Simulation summary

a-InGaZnO4 at a low density of 5.24 g/cm³, O atom (neighbours Ga at 1.86 Å (which has 4 O), In at 2.03 Å (4 O), Zn at 2.14 Å (4 O); 2.02 Å from the defect) at an O vacancy holding one H (charge +1; as H on metal; the missing O was bonded to 1 In, 2 Ga and 1 Zn; nearest metals Ga at 2.0 Å, Ga at 2.0 Å, Zn at 2.1 Å, In at 2.4 Å and Zn at 3.7 Å) by LAK on r²SCAN geometries (remark: such values missed their lab check; a learned potential made the glass; the structure isn't a minimum in HSE06; the sign means little, as η is near 1) => ¹⁷O quadrupole coupling constant (C_Q) -4.91 MHz, EFG tensor asymmetry 0.99